formula; symmetry; case; functional; lowest optical phonon at the zone centre (negative if imaginary) [cm⁻¹]
AlIn2N3; P-3m1; pressure: 8 GPa; DFT-PBE; 117.6
paraguanajuatite (Bi2Se3); -; -; PBE+D3(BJ); 43.06